First-principles data

When a free-standing (100) film of 8 cation layers cut from tetragonal (P42/nmc) HfO2 (indexed on a 3.6 × 3.6 × 5.2 Å cell, with 3 × (O added as a peroxide) on each face per 37 Å² cell) is calculated with r2SCAN+rVV10 (remark: not checked against measurements; it may have no barrier to the lower form; only metastable), the average bond distance in metal layer 7 counting from the face with the higher vacuum energy is 2.129 angstrom and the average bond distance in metal layer 8 counting from the face with the higher vacuum energy is 2.135 angstrom. We ran r2SCAN+rVV10 on an unsupported 8-cation-layer (101) slab cleaved from ferroelectric o-ZrO₂ (Pca21) (polar axis along c, 3 H₂O adsorbed on each surface and 1 H⁺ transferred from the positive to the negative surface per 37 Å² cell) (remark: not checked against measurements) and found that its ⟨d_bond⟩ in cation layer 7 from the P+ face is 2.153 angstrom and its ⟨d_bond⟩ in cation layer 8 from the P+ face is 2.148 angstrom. We ran r2SCAN+rVV10 on a free-standing (101) film of 8 cation layers cut from polar orthorhombic (Pca21) Hf0.5Zr0.5O2 (polar axis c, Hf and Zr in alternate planes, with 2 × (F⁻ added on the positive face and O replaced by F on the negative face) per 37 Å² cell) (remark: not checked against measurements; it may have no barrier to the lower form; only metastable) and found that its ⟨d_bond⟩ in cation layer 7 from the P+ face is 2.139 angstrom and its ⟨d_bond⟩ in cation layer 8 from the P+ face is 2.051 angstrom.